{"formula": "clean Rh(111)", "case": "Ti atom (bonded to 4 Cl, and to Rh of the surface) of intact adsorbed TiCl4, coverage 1.01 per nm²", "xc": "r²SCAN+rVV10", "shortest bond length Ti-Cl [Å]": 2.39, "longest bond length Ti-Cl [Å]": 2.46, "bond length Ti-Rh (to the surface) [Å]": 2.12, "height above the adsorbate-free surface's top heavy atom [Å]": 2.1}
{"formula": "clean Mo(110)", "case": "Ti atom (in Cl2Ti; bonded to 2 Cl, and to 4 Mo of the surface) of the adsorbed product of the step TiCl3* → TiCl2* + Cl* (earlier: TiCl4 dissociates at its bond to Cl), coverage 0.89 per nm²", "xc": "r²SCAN+rVV10", "remark": "the product may have lower forms", "shortest bond length Ti-Cl [Å]": 2.32, "longest bond length Ti-Cl [Å]": 2.39, "shortest bond length Ti-Mo (to the surface) [Å]": 2.53, "longest bond length Ti-Mo (to the surface) [Å]": 3.21, "height above the adsorbate-free surface's top heavy atom [Å]": 2.0}